crystal, symmetry, method, remark, formation energy per atom [eV per atom]
Ti-Ir-Co compound TiIrCo2, P4/mmm, LDA, -, -0.5
PbCaKRbO4, P2/m, r²SCAN, -, -1.8
potassium aluminum telluride (KAlTe2), C2, WC, doubtful: it includes the strain energy of another functional's geometry, -0.7
Ga3AlNSbAs2, Pm, PET-MAD-S 1.6 (machine-learned potential), -, -0.3
Ra2Be4As3P, Amm2, r²SCAN, -, -0.7
Ru-Cu compound RuCu4, I4/mmm, HSE06, doubtful: it includes the strain energy of another functional's geometry, 0.2
NaHgSb, P4/nmm, PET-OMat-S (machine-learned potential), -, -0.2
MgSi5, P-6m2, r²SCAN, -, 0.6
Hg5Se4Te, R3m, LDA, doubtful: it includes the strain energy of another functional's geometry, -0.1
Hf-Rh-Pt compound HfRhPt, Imm2, HSE06, doubtful: it relaxed to a cell whose proportions differ from the given one's by over 8%, -1.0
W-Rh compound W4Rh, I4/m, r2SCAN+SOC, -, 0.2
rubidium yttrium sulfide (RbYS2), P-3m1, HSE06, -, -2.0
hafnium vanadium carbide (HfV2C2), R-3m, PBEsol, -, -0.6
lutetium sulfide (Lu2S), P63mc, HSE06, -, -1.3
BiCaS2Br, C2/m, r2SCAN+rVV10, -, -1.5
Ta-W-Mo compound TaWMo4, Cmmm, TM, -, -0.1